Within r2SCAN+rVV10, a surface Si atom (bonded to 2 Co, and to O and Cl of the adsorbate; 0.7 Å above the adsorbate-free surface's top heavy atom) beside reacted MoOCl4 (split into Cl2MoO (on Co and Si), Cl (on Si) and Cl (on Co and Si)) on clean CoSi₂(111) surface with Si–Co–Si trilayer termination (adsorbate coverage of 0.91 per nm²) (remark: other products may be lower) is found to have a Si-Co bond length (min) of 2.24 Å, a max. Si-Co bond distance of 2.37 Å, a Si–O bond length to the adsorbate of 1.69 Å and a Si–Cl bond length to the adsorbate of 2.08 Å.